DFT results

LuYO2(O2) (Cm) was studied in r²SCAN, where its modulus of rigidity equals 68.5 GPa, its elastic modulus (E) equals 181 GPa, its Poisson ratio (ν) equals 0.32, its density equals 7.26 g/cm³, its bulk modulus equals 164 GPa and its A_U equals 1.1. Within r2SCAN+rVV10, Rb2BiCuBr6 (Fm-3m) is found to have a highest ν_NQR(Br) of 106 MHz. Zn12In (No. 139) was studied in r²SCAN, where its average atomic basin volume of zinc from Bader analysis equals 15.1 Å3 and its average atomic basin volume of indium from Bader analysis equals 22.5 Å3. Within r2SCAN+rVV10, the 155Gd Mössbauer effect in 1T-Gd2CCl2 is found to have a gadolinium isomer shift δ_IS (rel. to source in SmPd3 matrix) of 0.44 mm/s, a Gd quadrupole coupling constant of 0.69 mm/s, a V_zz(Gd) of 1.56 ×10²¹ V/m² and a gadolinium electric field gradient (EFG) asymmetry parameter of 0.25.